| crystal | symmetry | functional | remark | ω_max(Γ) [1/cm] |
|---|---|---|---|---|
| Gd2W3O12 | C2/c | r2SCAN | without LO-TO splitting | 956 |
| triclinic MnFe(BO3)2 | P-1 | r2SCAN+U | without LO-TO splitting | 1278 |
| Ti3Sn7O20 | Cmmm | r2SCAN | without LO-TO splitting | 773 |
| cubic YAgGe | F-43m | r2SCAN | without LO-TO splitting | 177 |